Simulation summary

NdThTaSiO8 (space group C2); DFT (r2SCAN); volume per atom 12.8 A^3/atom
PdTiF6 (01-12) (space group R-3), slab: large; the study of adsorption in HSE06+D4 (starting from r²SCAN's structures); ΔE_H* (HSE06+D4) 0.11 eV
Ta2OsAu (001) (space group P4/nmm); DFT (r2SCAN); electron work function 4.23 eV
Hf11SnN16 (space group P-4); r²SCANh; ΔE_f -1.59 eV/atom
K3BiO (space group Cm); hybrid DFT (HSE06); computed VBM–CBM gap 1.24 eV
Fe3Ni4Zn (space group P4/mmm); DFT (r2SCAN); volume per atom 11.4 A^3/atom
KSc3O5 (space group Pnma); DFT (r2SCAN); rigidity modulus 54 GPa; Young's modulus E 134 GPa
Ni2PtSi6 (132) (space group Immm), treated as non-magnetic; DFT (LDA); electron work function 4.91 eV
Al3SbBr6 (space group P6_3); r²SCAN+rVV10; mass density 3.42 g/cc; decomposition energy ΔE_d (compound minus competing phases) 54 meV atom⁻¹; crystal binding energy relative to isolated atoms 3.28 eV/atom
AcGe3 (space group P63/mmc); DFT (r2SCAN); mass density 7.82 g/cc; decomposition energy ΔE_d (compound minus competing phases) 87 meV atom⁻¹; crystal binding energy relative to isolated atoms 4.24 eV/atom; density of states at the Fermi energy 0.41 per eV per atom
Sc3Ti3N5 (space group C2/m); DFT-PBEsol; mass density 4.73 g/cc; decomposition energy ΔE_d (compound minus competing phases) 19 meV atom⁻¹; density of states at the Fermi energy 0.34 per eV per atom
KLa3SnTe3 (101) (space group P2_1/m); r²SCAN+rVV10; surface formation energy 0.53 J m-2